* amorphous oxide with a metal composition of In:Ga:Zn = 2:2:1, 14 Zn atoms, defect-free, quenched sample 8: r²SCAN with semicore states (remark: such values missed their lab check; a learned potential made the glass) mean absolute ⁶⁷Zn quadrupolar coupling constant C_Q over all sites 22.6 MHz, average magnitude of C_Q(⁶⁷Zn) for the 11 Zn atoms bonded to 4 O 22.2 MHz, average magnitude of C_Q(⁶⁷Zn) for the 3 Zn atoms bonded to 5 O 24.0 MHz
* amorphous In-Ga-Zn oxide (In:Ga:Zn = 1:1:2), 36 Zn atoms, defect-free, quenched sample 1: r²SCAN with semicore states (remark: such values missed their lab check; a learned potential made the glass) mean absolute ⁶⁷Zn quadrupolar coupling constant C_Q over all sites 23.6 MHz, average magnitude of C_Q(⁶⁷Zn) for the 30 Zn atoms bonded to 4 O 22.2 MHz, average magnitude of C_Q(⁶⁷Zn) for the 4 Zn atoms bonded to 5 O 20.5 MHz
* InGaZnO4 in the amorphous phase, 24 Zn atoms, defect-free, quenched sample 4: r²SCAN (remark: such values missed their lab check; a learned potential made the glass) mean absolute ⁶⁷Zn quadrupolar coupling constant C_Q over all sites 23.5 MHz, average magnitude of C_Q(⁶⁷Zn) for the 21 Zn atoms bonded to 4 O 22.4 MHz